According to r2SCAN, the (1 0 0) surface of orthorhombic AgSbTe in Pnma, #62 has a surface formation energy of 0.2 J m-2.